Simulation summary

Task: estimate the HSEsol+SOC result for Fr2ZnCdAs2 (P-6m2, no. 187) (biaxially strained by +0.5% in the (0001) plane).
Answer: volume per atom 33 Å³/atom

Q: What does r²SCAN give for Sc2O2Se (P-3m1, no. 164) (remark: doubtful: it includes the strain energy of another functional's geometry)?
A: The formation energy per atom is -3.2 eV/atom.